Ru(cyclo[CH2CHCHCHCHCH])(CO)3 adsorbed on Ru(0001)
functional: rev-vdW-DF2
remark: some starts fell apart, so it may be short-lived
d_min(Ru_ads-Ru_surf): 2.72 Å
minimum adsorbate–surface C–Ru distance: 2.06 Å
minimum adsorbate–surface H–Ru distance: 1.94 Å
minimum adsorbate–surface O–Ru distance: 2.15 Å
max. Ru-C bond length (adsorbate): 2.27 Å
maximum C–C bond distance in the adsorbate: 1.53 Å